First-principles data

Calculations on a pair made of a C-for-As substitution and a B monovacancy in cubic BAs [F4̄3m] (charge -1, C3v symmetry, local vibrational mode: the highest of 5, 2-fold degenerate) with r2SCAN (remark: the ground state's spin is unsure; another spin is lower in r2SCAN) yield a share of the mode's kinetic energy (on the defect's C) of 0.61, a share of the mode's kinetic energy (on a B 1.63 Å from the defect's C, the highest in share of 3 such) of 0.13, a share of the mode's kinetic energy (on a B 1.63 Å from the defect's C, the 2nd highest in share of 3 such) of 0.13 and a share of the mode's kinetic energy (on a B 1.63 Å from the defect's C, the 3rd highest in share of 3 such) of 0.13.
Calculations on the transition state of the first step in aqueous-phase Ge-Si cleavage of the SiGe model compound GeH₂(SiH₃)-SiH₃ by HF plus H₃O⁺ (3 further explicit waters, etchant at 1 mol/L, its parts already together, dissociative path; at this point: Ge-Si breaks and 2 H transfers) with B3LYP-D4/C-PCM yield a Ge-Si distance (bond to the leaving group) of 2.663 Å and a magnitude of the imaginary frequency of 1077 cm-1.
Calculations on a Mn-for-Al substitution in luzonite-type Ga₀.₇₅Al₀.₂₅As (ordered phase of the alloy, optimal growth conditions for incorporation, chemical potentials of -1.03 eV (Mn) and -1.25 eV (Al) relative to their elemental references) with r2SCAN with HSE06 band edges (remark: not checked against measurements) yield a formation energy with Fermi level at valence band top (charge +1) of 1.28 eV, a formation energy with Fermi level at valence band top (charge -1) of 1.44 eV and a formation energy with Fermi level in mid gap of 0.60 eV.
With HSE06, we obtain for a vacant oxygen site near the boundary between the Al₂O₃ overlayer and gallium-terminated GaAs(001) (4.7 Å into the amorphous Al2O3 from interface 2, the lower cation-terminated (001) face of GaAs against Al2O3, at a site bonded to 4 Al) (remark: one site in one model; a metastable level; this method missed its lab check; includes rebonding) a mass-weighted displacement ΔQ between the charge states (+1/0) of 10.1 amu^½ Å.
Calculations on an O atom (bonded to 2 Ga and 1 Zn; 3.00 Å from the defect) at interstitial H (charge +1; as a hydroxyl; nearest metals Ga at 2.3 Å, Zn at 2.3 Å, Ga at 2.6 Å, Ga at 2.7 Å and Ga at 2.8 Å) in amorphous gallium-zinc oxide (5:1 Ga:Zn) with r2SCAN (remark: not checked against measurements; a learned potential made the glass; includes a lasting rearrangement of the glass; without the cell's charged background, about 0.2 eV higher per unit of positive charge; with the core hole its sign may differ) yield an initial-state O 1s binding-energy shift (relative to its element's mean in the defect-free film) of -0.15 eV and an initial-state O 1s binding-energy shift (relative to the same atom without the defect) of 0.30 eV.
With ωB97M-V/C-PCM//B3LYP-D4, we obtain for the aqueous cleavage of the Si-Si bond of SiF3-SiF3 (a cluster model of silicon) by OH⁻ (3 further explicit waters, etchant at 1 mol/L, associative path) (remark: this method missed its lab check) a Gibbs energy barrier at 25 °C (largest rise from the reactants or any minimum reached first) of 45.7 kJ/mol and a log10 of the Eyring rate per bond in s⁻¹ (25 °C, 1 mol/L of etchant) of 4.8.
Calculations on In-site Ni at the 30° P-core Shockley partial in cubic InP [F4̄3m] (Burgers vector 1/6⟨112⟩, line along ⟨110⟩, glide plane (111), core structure: glide set, with its core atoms paired along the line, one defect per 16.7 Å of line) with r2SCAN (remark: not checked against measurements) yield a transition level above the bulk valence band (0/-1, in the bulk) of 0.40 eV.
Calculations on tetragonal TaAl₃ [I4/mmm] (D0₂₂, uniaxial tension along [100], other stresses relaxed) with r2SCAN (remark: past the first instability in r2SCAN) yield a transverse strain (perpendicular to the load and to [010], at 13.8% tensile strain) of 0.0 %, a transverse strain (perpendicular to the load and to [010], at 14.6% tensile strain) of 0.2 %, a transverse strain (perpendicular to the load and to [010], at 15% tensile strain) of 0.4 %, a transverse strain (perpendicular to the load and to [010], at 15.6% tensile strain) of 0.7 %, a transverse strain (perpendicular to the load and to [010], at 16.2% tensile strain) of 1.5 % and a transverse strain (perpendicular to the load and to [010], at 17.5% tensile strain) of 6.8 %.
Calculations on gaseous SiHF3 (name: trifluorosilane) with binary-encounter-Bethe (BEB) theory on G0W0 levels//ωB97X-D3(BJ) (remark: not checked against measurements) yield an electron-impact ionization rate coefficient (Maxwellian electrons, kT = 2 eV) of 1.1e-17 m³/s, an electron-impact ionization rate coefficient (Maxwellian electrons, kT = 3 eV) of 2.2e-16 m³/s, an electron-impact ionization rate coefficient (Maxwellian electrons, kT = 5 eV) of 2.8e-15 m³/s and an electron-impact ionization rate coefficient (Maxwellian electrons, kT = 10 eV) of 2.4e-14 m³/s.
Calculations on the reaction O-H* + (O)2Ti(NMe2)2* → (O)3Ti(NMe2)* + HNMe2 (later ligand exchange; following O-H* + Ti(NMe2)4 → O-Ti(NMe2)3* + HNMe2 and then O-H* + O-Ti(NMe2)3* → (O)2Ti(NMe2)2* + HNMe2; the grafted Ti is bonded to two O of the surface) on anatase TiO₂(001) surface hydroxylated with 4.7 singly coordinated (terminal) OH per nm² (surface supercell of 1.28 nm²) with rev-vdW-DF2//r2SCAN+rVV10 (remark: r2SCAN+rVV10 missed its lab check on barriers; a lower path may exist; other bonds change too; the proton has already passed before the step; the starting fragment isn't quite the equation's) yield a reverse barrier (from the adsorbed products) of 1.38 eV and an overall barrier (largest rise from any state to a later one, desorption included) of 1.43 eV.
With HSE06, we obtain for Hg on Si's site in β-Si3N4 [P63/m] (charge -1, spin 1/2, about Cs symmetry, nucleus: N with 2 Si at 1.68 to 1.69 Å and 1 Hg at 2.16 Å, with the most spin) an isotropic ¹⁴N hyperfine coupling a of 30.4 MHz, an axial ¹⁴N hyperfine coupling b (A∥ = a + 2b) of 24.3 MHz, a quadrupole coupling eQVzz/h of ¹⁴N of 4.81 MHz, a field-gradient asymmetry η of 0.86, a net spin on the atom (in its Voronoi cell) of 0.471 electrons and a net s spin on the atom (in its PAW sphere) of 0.017 electrons.
With HSE06 ΔSCF on r2SCAN+rVV10 geometries, we obtain for a surface Hf atom (bonded to 7 O, and to O of the adsorbate; 4.6 Å below the adsorbate-free surface's top heavy atom) beside reacted HCOOH (split into CHO2 (on Hf) and H (on O)) on amorphous HfO₂ surface at a coverage of 6.7 F atoms per nm² (adsorbed at a surface density of 0.84 × 10¹⁴ per cm²) (remark: its lab check passed, but had no case like this; one small patch, and a learned potential made the glass; the surface is metastable, as it has a lower form; other products may be lower; less sure for a transition metal in a compound) a core-level Hf 4f7/2 binding-energy shift (relative to the substrate's own line) of -0.18 eV.
Calculations on a Fe-for-Mg substitution in MgO (net magnetization 4 μB (q = +2), 5 μB (q = +1)) with HISS (remark: such barriers missed their lab check, and real ones can be far lower) yield a classical capture barrier from the configuration-coordinate curves (hole capture at charge +1) of 0.19 eV.
Calculations on Cd on Si's site at the 90° Shockley partial in Si [Fd-3m] (Burgers vector 1/6⟨112⟩, line along ⟨110⟩, glide plane (111), core structure: glide set, with the single-period reconstruction, one defect per 15.4 Å of line) with dielectric-dependent r2SCAN hybrid on r2SCAN geometries (remark: the same calculation in r2SCAN missed its lab check) yield a binding energy to the dislocation (positive if they attract, Fermi level at mid-gap, charge 0 at the core and -1 in the bulk) of 1.30 eV.
With HSE06 on r2SCAN geometries, we obtain for Se_As at the As core of the Lomer edge dislocation in cubic GaAs [F4̄3m] (Burgers vector 1/2⟨110⟩, line along ⟨110⟩, glide plane (001), core structure: 5/7 ring, one defect per 16.0 Å of line) (remark: not checked against measurements; the crystal between the cell's cores is strongly sheared) a most stable charge state (at the core, Fermi level 47% of the way up the gap) of 1 e and a most stable charge state (in the bulk, Fermi level 47% of the way up the gap) of 1 e.
Calculations on the gas-phase dissociative ionization e⁻ + NbHEt4 → NbEt4 + H⁺ + 2 e⁻ with ωB97M-V//ωB97X-D3(BJ) (remark: not checked against measurements) yield a thermochemical threshold energy at 0 K of 15.72 eV.
With optB86b-vdW on r2SCAN geometries, we obtain for a Mg-for-Pt substitution in cubic PtAl₂ [Fm3̄m] (Δμi ≤ 0 and vacancy E_f ≥ 0 as the only bounds on the rich limits, no limits from other compounds) (remark: not checked against measurements) a solution energy (Pt-rich, Mg from bulk Mg) of 3.87 eV and a solution energy (Al-rich, Mg from bulk Mg) of 1.21 eV.
With r2SCAN, we obtain for a freestanding NW (wire axis ∥ [0001], D = 1 nm) of hexagonal Re [P6₃/mmc] (24 atoms per unit cell) (remark: this method missed its lab check on elements' work functions) a work function of 4.46 eV.
Calculations on the band of the bend of CH bonded to two C and Ru (mixed with the C-C stretch of CH bonded to two C and Ru; the 2nd highest in wavenumber of 7 such; one mode per cell) at the reacting site after the step aniline → NHPh* + H* (aniline dissociates at a bond to H) on bare Ru(0001) (1.0 nm² cell) with PBEsol (remark: not checked against measurements; the product may have lower forms) yield an infrared intensity (per cell, field normal to the surface) of 0.3 km/mol.
With HSE06, we obtain for a pair made of a Na-for-Zn substitution and a S-for-O substitution in ZnO (charge 0, spin 1/2, about C3v symmetry, nucleus: Zn with 3 O at 1.93 to 1.96 Å and 1 S at 2.28 Å, 2.28 Å from the atom with the most spin, mean of 3 alike) (remark: this charge is never the stable one; the isotropic part lacks core polarization) an isotropic ⁶⁷Zn hyperfine coupling a of -12.6 MHz and an axial ⁶⁷Zn hyperfine coupling b (A∥ = a + 2b) of -1.35 MHz.
Calculations on the reaction NiCp(NO)* → Ni(cyclo[CCHCHCHCH])(NO)* + H* on Al/Ni-terminated NiAl(110) precovered with 22.4 Ni per nm² (A = 0.94 nm²) with r2SCAN+rVV10//rev-vdW-DF2 (remark: the same calculation in rev-vdW-DF2 missed its lab check on clean surfaces' barriers; the surface itself rearranges; may include the slab's own magnetism; the layer rearranges into a higher form than its reference, and a lower one may exist) yield an energy of the transition state relative to the gas-phase reactant of -2.59 eV.
With r2SCAN+rVV10, we obtain for the band of the bend of CH bonded to two C and Pt (mixed with the C-C stretch of CH bonded to two C and Pt; the 4th highest in wavenumber of 6 such; one mode per cell) at the reacting site after the step Pt(MeCp)Me3 → C9H15Pt* + H* (Pt(MeCp)Me3 dissociates at a C-H bond of the ring's methyl) on Ir(111), with a quarter layer of O in fcc hollows (2×2) (1.0 nm² cell) (remark: such values missed their lab check in r2SCAN+rVV10; the product may have lower forms) a harmonic wavenumber of 1036 cm-1.
With r2SCAN ΔSCF on r2SCAN+rVV10 geometries, we obtain for a C atom (in C3H9Si; bonded to 3 H and Si; one of 3 alike) of reacted SiMe3(NMe2) (split into C3H9Si (on O) and C3H9N (with CH3 from the slab, with no bond to the surface)) on α-cristobalite SiO2(101) with 4.9 OCH3 per nm² (coverage 0.61 per nm²) (remark: its lab check passed, but had no case like this; other products may be lower) a core-level C 1s binding energy (from the vacuum level of the adsorbate-free surface, calibrated to one measured line) of 288.68 eV.
Calculations on Sn on Zr's site in amorphous Zr41Si11N48 (mean over sites) with PBEsol on r2SCAN geometries (remark: not checked against measurements; a learned potential made the glass; some hops differ from the host atom's; sites were chosen for an easy hop of the host's atom) yield a binding energy to a neighbouring Zr vacancy (positive if they attract) of 0.14 eV.
With rev-vdW-DF2, we obtain for CCHC(O)O adsorbed on the Pt (111) facet a net Bader charge on the adsorbate of -0.58 e, a work function change on adsorption (one adsorbate per 1.29 nm²) of 0.51 eV and a highest harmonic wavenumber of the adsorbate of 3055 cm-1.
Calculations on the reaction Si₃H₈* → SiH₃SiH₂SiH₂* + H* on Ru/Si-terminated CsCl-type RuSi(110) with 3.1 PF₃ per nm² preadsorbed (A = 0.97 nm²) with RPBE//rev-vdW-DF2 yield an energy of the transition state relative to the gas-phase reactant of 0.04 eV and an energy of the transition state less that on the clean surface, both relative to the gas of 1.62 eV.
With r2SCAN+rVV10, we obtain for one triplet O2 molecule in Nb₂O₅ glass (at one cell's bottleneck, in a ring of 8 Nb and 8 O atoms, centred 1.94 Å from the nearest atom of the undisturbed glass, closest contact O to O 2.37 Å) (remark: a learned potential made the glass; bonds of the glass change; the search can miss sites where the gas takes an electron or reacts; a lower path may be missing) a length of the hop over the barrier of 2.4 Å, a largest net move of an atom of the glass in the hop over the barrier of 2.8 Å, a barrier of that single hop from its shallower side (at coarser settings) of 1.00 eV and a barrier of that single hop from its deeper side (at coarser settings) of 1.68 eV.
With HSE06 on r2SCAN+rVV10 geometries, we obtain for an antipolar Pbca ZrO₂ (100) slab in vacuum (6 cation layers) (3 adsorbed H₂O per face per 27 Å² surface unit cell, indices based on a 10.1 × 5.3 × 5.1 Å unit cell) (remark: not checked against measurements; the bare film is only metastable; some molecules are loosely bound and turn easily; sensitive to the arrangement of H) a change in ionisation energy from the bare film (from the bulk band edge, mean of both faces) of -1.23 eV.
Calculations on the elementary step CH₂CC* → CHCC* + H* on the Al/Cu-terminated η2-CuAl(001) surface, with cell axes ordered b < c < a with harmonic transition-state theory on RPBE//rev-vdW-DF2 yield a log10 of the forward rate constant in s⁻¹ (200 °C) of 2.5, a log10 of the forward rate constant in s⁻¹ (300 °C) of 4.4, a log10 of the forward rate constant in s⁻¹ (400 °C) of 5.8 and a log10 of the backward rate constant in s⁻¹ (300 °C, per site at unit coverages) of 7.5.
With binary-encounter-Bethe (BEB) theory on G0W0 levels//ωB97X-D3(BJ), we obtain for gaseous Se(SiH3)Cl (name: chloro(silyl)selenium) (remark: this method missed its lab check) a peak total electron-impact ionization cross section of 12.5 Å².
Calculations on an O atom (bonded to 3 Ga; 3.65 Å from the defect) at an O vacancy (charge +2; the missing O was bonded to 1 In and 2 Ga; nearest metals Ga at 1.7 Å, Ga at 2.3 Å, In at 2.5 Å, Ga at 3.0 Å and Ga at 3.2 Å) in amorphous indium-gallium oxide (1:5 In:Ga) with HSE06 on r2SCAN geometries (remark: such values missed their lab check; a learned potential made the glass) yield a quadrupole coupling C_Q of ¹⁷O of 6.32 MHz.
With PBEsol ΔSCF on HSE06 geometries, we obtain for a C atom (bonded to 4 Si at 1.87 to 1.90 Å; 2.4 Å from the defect's centre; 3.3 Å into the 4H-SiC from the interface at the C face (000-1) of 4H-SiC) at interstitial H (charge 0; spin moment 1 μB; 2.1 Å into the 4H-SiC from the interface at the C face (000-1) of 4H-SiC) in a stack of nitrided SiO2 on the polar faces of 4H-SiC (remark: atoms' shifts narrowly missed their lab check; one small model of the interface; the mean of any spin-split line) a core-level C 1s binding-energy shift (relative to the mean line inside the 4H-SiC without the defect) of 0.06 eV.